Simulation summary

DD-RSH-CAM with spin-orbit coupling run on CaMgSi2As4 in I-4, tetragonal finished: calculated energy gap = 1.38 eV
perturbation theory (r2SCAN) run on wurtzite AlSb, temperature: 300, bands: hse06, carriers: holes, doping: 19 finished: clamped-ion permittivity ε∞ used for AMSET transport calculations = 10.0